DFT results

Formula; Space group; Case; Method; Remark; Result
(100) tetragonal InLaO surface; P4/nmm; 6.1 Å thick layer; DFT-HSE06; doubtful; E_vac − EF 2.82 eV
(010) monoclinic Si3CSn2 surface; Cm; 3.8 Å thick layer; DFT-PBEsol; -; electron affinity (EA) 4.14 eV
cubic AlNiPdTi; F-43m; neutral Ti-on-Ni antisite defect, supercell of 32 atoms; mBEEF; -; "N(E) within ~0.4 eV of EF 0.658 states/eV per atom; spin polarisation in the vicinity of the Fermi level -4.16 %; total spin moment per cell 4.635 μ_B; largest local spin magnetic moment μ_spin 1.409 μ_B"
(001) monoclinic VTiO4 surface; C2/m; 18.5 Å thick layer; DFT-HSE06; -; valence band maximum below the vacuum level 7.52 eV